Calculated properties

| formula | symmetry | theory | remark | alloy formation enthalpy from the I-42m parent compounds KCd2InSe4 and KCd2InTe4 [meV per atom] |
|---|---|---|---|---|
| KCd2InTe2Se2 | Fmm2 | MS1 | doubtful: the cell and its end members may not have kept one structure | -2.857 |